monoclinic TiSnTe4 (P2/m, monoclinic), at p = 4 GPa by PBE+D3(BJ) -> lattice parameter a 5.961 Å, b lattice parameter 3.718 Å, unit-cell parameter c 7.152 Å, ρ 7.104 g cm⁻³, nearest-neighbor distance averaged over all atoms 2.761 Å, mean distance between the tellurium site and the 3 closest atoms 2.831 Å
1T-CrSe2 by rVV10 -> lattice parameter a 3.555 Å, unit-cell parameter c 5.720 Å, ρ 5.569 g cm⁻³, nearest-neighbor distance averaged over all atoms 2.514 Å, d_min(Se–first shell) 2.514 Å, d_max from Se to its first coordination shell 2.514 Å; vs experiment: a = 3.399, c = 5.915 Å (octahedral coordination)